{"formula": "hydroxylated monoclinic HfO2(-111), with 2.3 terminal OH and 2.3 bridging OH per nm²", "case": "Cl atom (in CH3Cl2Si; bonded to Si, and to Hf of the surface) of reacted SiMeCl3 (split into CH3Cl2Si (on Hf and O) and Cl (on Hf)), coverage 0.76 per nm²", "xc": "PBEsol ΔSCF on r²SCAN+rVV10 geometries", "remark": "not checked against measurements; other products may be lower", "core-level Cl 2p3/2 binding-energy shift (relative to Cl bonded to Si in gaseous SiMeCl3) [eV]": -1.18}